With r2SCAN, we obtain for In3B3PSb5 (Pmm2) a density of states within about 0.4 eV of the Fermi level of 0.304 states/eV per atom.
With r²SCAN-L, we obtain for orthorhombic rhenium molybdenum sulfide ReMo3S8 (No. 44) a density of states within about 0.4 eV of the Fermi level of 0.273 states/eV per atom.
With PBEsol, we obtain for orthorhombic V-Au compound VAu2 (No. 63) (uniaxial [100] strain of -4.5%, laterally clamped) a density of states within about 0.4 eV of the Fermi level of 0.929 states/eV per atom, a largest spin moment on one atom of 1.724 μB, an energy relative to the unstrained cell of 30.35 meV/atom and a uniaxial stress, positive in tension of -15.88 GPa.
Calculations on orthorhombic trinickel carbide (No. 62) with AM05 yield a density of states within about 0.4 eV of the Fermi level of 0.690 states/eV per atom.
With LDA, we obtain for V11Mo (Immm) a density of states within about 0.4 eV of the Fermi level of 1.534 states/eV per atom.
Calculations on trigonal TiSn3S7Te (No. 156) (uniaxially strained by +1.2% along [11-20]) with HSE06 (remark: doubtful: the average over energy may be far from the value at the Fermi level itself, and can even change the other way) yield a density of states within about 0.4 eV of the Fermi level of 0.178 states/eV per atom.
Calculations on cubic zirconium palladium germanide Zr4Pd7Ge6 (No. 229) with PBEsol yield a density of states within about 0.4 eV of the Fermi level of 0.679 states/eV per atom.
With r2SCAN, we obtain for monoclinic CrTi2HfC2N2 (No. 8) (Cm ordering, 58% unlike pairs) a density of states within about 0.4 eV of the Fermi level of 0.187 states/eV per atom, a spin polarisation near the Fermi level of -34.48 %, a largest spin moment on one atom of 2.576 μB and an energy relative to the Cm order with 29% unlike pairs of -13.79 meV/atom.
With MN15-L, we obtain for orthorhombic tantalum disulphide (No. 42) (Fmm2 symmetry before geometry optimization) a density of states within about 0.4 eV of the Fermi level of 0.607 states/eV per atom.
Calculations on orthorhombic Ti-Nb-Rh-Tl compound TiNbRh6Tl4 (No. 65) with HISS+SOC yield a density of states within about 0.4 eV of the Fermi level of 0.353 states/eV per atom.
With r²SCAN-L, we obtain for orthorhombic Ti-Nb-Al compound TiNbAl6 (No. 67) a density of states within about 0.4 eV of the Fermi level of 0.309 states/eV per atom.
With HSE06, we obtain for Ba3Sr3Ir3Al2Ga (Cm) (+0.8% uniaxial strain along [010]) a density of states within about 0.4 eV of the Fermi level of 0.659 states/eV per atom, an energy relative to the unstrained cell of 0.294 meV/atom and a uniaxial stress, positive in tension of 0.346 GPa.